{"compound": "tetragonal germania", "system": "Cr_i center, in the growth that favours it most, with chemical potentials relative to the elements of -2.05 eV for Cr", "method": "r²SCAN with HSE06 band edges", "remark": "a lower state may be missing; not checked against measurements", "formation energy with Fermi level at valence band top (charge +2) [eV]": -0.69}
{"compound": "the Ni vacancy on Si-terminated MnP-type NiSi(011)", "system": "ideal cut, lowest-energy termination", "method": "r2SCAN meta-GGA", "remark": "not checked against measurements; a lower path may exist; may not be converged with the cell's size", "Vineyard attempt frequency (across [100]) [THz]": 7.9, "magnitude of the saddle's imaginary frequency (across [100]) [THz]": 2.9}
{"compound": "one Ru atom adsorbed on two Mo monolayers grown pseudomorphically on Ta(110)", "method": "r²SCAN+rVV10", "remark": "the added element's arrangement is assumed", "distance to the nearest Mo atom (at its lowest site) [Å]": 2.39, "height above the clean surface's outermost atom (at its lowest site) [Å]": 1.66, "Bader charge (at its lowest site) [e]": -0.68, "magnitude of its Hirshfeld spin moment (at its lowest site) [μB]": 0.00}
{"compound": "CH3 adsorbed on bare RuAl(110)", "system": "coverage 1.00 per nm², intact", "method": "RPBE", "shortest bond from adsorbate C to surface Ru [Å]": 2.32}
{"compound": "aluminum (Al)", "space_group": "Fm-3m", "system": "brittle cleavage along a (111) sheet of Zr solutes occupying Al lattice sites, 3.63 Zr per nm² or 1 per 4 primitive cells of the plane, neutral cell, cut between atomic planes 2.30 Å apart", "method": "r2SCAN meta-GGA", "rigid separation energy (at a rigid opening of 0.25 Å) [J/m²]": 0.147, "rigid separation energy (at a rigid opening of 0.45 Å) [J/m²]": 0.401, "rigid separation energy (at a rigid opening of 0.52 Å) [J/m²]": 0.499, "rigid separation energy (at a rigid opening of 0.65 Å) [J/m²]": 0.681, "rigid separation energy (at a rigid opening of 0.9 Å) [J/m²]": 0.998, "rigid separation energy (at a rigid opening of 1.4 Å) [J/m²]": 1.470}
{"compound": "adsorbed SiH3 layer on Si-terminated h-MoSi2(10-11)", "system": "1.07 nm² cell", "method": "optB88-vdW//rev-vdW-DF2", "remark": "not checked against measurements; the surface itself rearranges; at best metastable in rev-vdW-DF2", "mean formation energy per adsorbate (7.5 per nm², against SiH4(g) and H2(g)) [eV]": -0.26, "mean formation energy per adsorbate (8.4 per nm², against SiH4(g) and H2(g)) [eV]": -0.21}
{"compound": "amorphous Si3N4 with 4.3 NH2 and 4.3 NH per nm²", "system": "inhibitor layer of 2,2,6,6-tetramethyl-3,5-heptanedione (enol) (bound by Hthd + NH2* → C11H19O2* + NH3), 1.16 nm² cell", "method": "r²SCAN+rVV10", "remark": "this method missed its lab check on layers' densities and losses; one patch of a glass that a learned potential made; the slab has a lower form; this layer may not form", "saturation coverage (until sites run out or further molecules gain over 0.6 eV less than the first) [molecules per nm²]": 1.7}
{"compound": "nickel monoaluminide (NiAl)", "space_group": "Pm-3m", "system": "Cu_Al center", "method": "r²SCAN + defect scattering theory", "remark": "not checked against measurements", "residual resistivity in the dilute limit [μΩ cm per at.%]": 1.49}
{"compound": "first transition state for hydrolysis of the B-N bond of the SiBN cluster model B(OH)2-NHSiH3 in aqueous solution", "system": "3 further explicit waters, in pure water, associative path; at this point: B-O forms", "method": "ωB97M-V/SMD//B3LYP-D4", "B-N Wiberg bond order (bond to the leaving group)": 0.90, "intrinsic atomic orbital charge on the central B [e]": 0.86, "intrinsic atomic orbital charge on the leaving N [e]": -1.04, "B-O Wiberg bond order (forming bond)": 0.31}
{"compound": "an adlayer of NO on Al/Ir-terminated IrAl(110)", "system": "1.02 nm² cell", "method": "r²SCAN+rVV10//rev-vdW-DF2", "remark": "not checked against measurements; may be too high, as it was run without spin", "mean adsorption energy per adsorbate (negative if bound) (1.0 per nm²) [eV]": -2.02, "mean adsorption energy per adsorbate (negative if bound) (3.9 per nm²) [eV]": -1.91, "mean adsorption energy per adsorbate (negative if bound) (5.9 per nm²) [eV]": -1.82, "mean adsorption energy per adsorbate (negative if bound) (7.8 per nm²) [eV]": -1.78, "mean adsorption energy per adsorbate (negative if bound) (11.7 per nm²) [eV]": -1.42}
{"compound": "[Cu(C2H6O2)(H2O)5]²⁺(aq)", "system": "octahedral, doublet, ligand bound by 1 alcohol OH, protonated at alcohol O and coordinated alcohol O; ligand, in any protonation state: ethylene glycol", "method": "B3LYP-D4/C-PCM with no outer waters", "highest harmonic wavenumber [cm-1]": 3841}
{"compound": "titanium nitride (TiN)", "method": "DFT (PBEsol)", "lattice constant a [Å]": 4.2041, "experiment": "a = 4.23 Å"}